DFT results

Formula & Space group & Case & Theory & Result \\
\hline
BeCN$_{2}$ & I-42d & - & WC & computed smallest direct gap 4.487 eV \\
C$_{5}$H$_{4}$N$_{2}$O$_{2}$ & P2$_{1}$/m & - & v2-sregTM & computed smallest direct gap 2.895 eV \\
SnGeS2Se2 & Cm & -1% biaxial strain in the (100) plane & r²SCAN & computed smallest direct gap 0.700 eV \\
MoCs$_{3}$O$_{3}$H$_{3}$ & R3 & +2% [1-100] uniaxial strain, lateral dimensions fixed & HSE & computed smallest direct gap 4.115 eV; ΔE vs. the undeformed cell 0.715 meV per atom; axial stress under uniaxial loading (tensile positive) 0.746 GPa \\